DFT results

bare GaAs (110) substrate, O atom (bonded to Ga and As of the surface) of adsorbed atomic O, areal coverage of 0.74 per square nanometer / r2SCAN ΔSCF on r2SCAN+rVV10 geometries (remark: not checked against measurements; a bond of the surface opens) / oxygen 1s core-electron binding energy shift (ΔCEBE) from O bonded to 2 H in gaseous H2O -5.11 eV / initial-state O 1s chemical shift referenced to O bonded to 2 H atoms in the free H2O molecule -0.09 eV / O 1s BE shift due to final-state effects, referenced to O with 2 bonded H neighbors in H2O vapor -5.02 eV
InP (110) surface, bare before adsorption, with 2.7 × 10¹⁴ N atoms/cm² adsorbed, removal of one surface atom as In(g), periodic surface cell, 1.47 nm² in area / RPBE//r2SCAN+rVV10 (remark: not checked against measurements; a rebuilt layer, which a real surface needn't reach; an upper bound) / energy cost of removal at the easiest site found, with any ligands abstracted from the surface 3.18 eV
tetragonal SrTiO3 in I4/mcm, Ru on Ti's site, charge -1, spin 1/2, about C4h symmetry, nucleus: Ti with 6 O at 1.90 to 1.99 Å, 3.88 Å from the atom with the most spin, mean of 4 alike / PBEsol on HSE06 geometries (remark: some of the distortion may be the host's own) / spin density integrated over the atom's Voronoi cell 0.007 electrons
H* on Al/Ir-terminated IrAl(110) with 7.8 CH3* per nm², slab area 1.02 × 10⁻¹⁴ cm² per cell / rev-vdW-DF2 / net Bader charge of the adsorbate -0.28 e / adsorption-induced work function shift Δφ -0.08 eV / wavenumber of the stiffest harmonic adsorbate mode 1979 cm^-1